Crystal  Space group  Case  Functional  Substitution energy [eV]
SiBi3S6  Cmc21, No. 36  gallium atom occupying a silicon lattice site, site fraction 1/4  PBEsol  -0.58
Ti5Ge2Bi  Fmmm, No. 69  arsenic atom occupying a germanium lattice site, site fraction 1/8  r2SCAN  -0.82